First-principles data

- Al0.75Ga0.25P/GaP on Al0.75Ga0.25P(001): HSE06 with spin–orbit coupling CBO (GaP − Al0.75Ga0.25P) 0.396 eV, VBO (Al0.75Ga0.25P − GaP) -0.468 eV, computed band gap of Al0.75Ga0.25P 2.242 eV, computed band gap of GaP 2.169 eV